Simulation summary

compound & space group & case & method & result \\
\hline
FePtNi & I4mm, tetragonal & biaxially strained by +1.6% in the (110) plane & AM05 & density of states within about 0.2 eV of the Fermi level 0.821 states/eV per atom; mean Fermi velocity 3.943 10⁵ m/s; spin polarisation near the Fermi level -50.52 %; largest spin moment on one atom 2.878 μB \\
LiBiH6 & P312 & - & r2SCAN & density of states within about 0.2 eV of the Fermi level 0.142 states/eV per atom \\
Ti$_2$AgAl$_3$ & Cmmm, orthorhombic & biaxially strained by +0.75% in the (010) plane & AM05 & density of states within about 0.2 eV of the Fermi level 0.513 states/eV per atom \\
Ti4NiCu & P4/mmm & - & LDA & density of states within about 0.2 eV of the Fermi level 0.590 states/eV per atom \\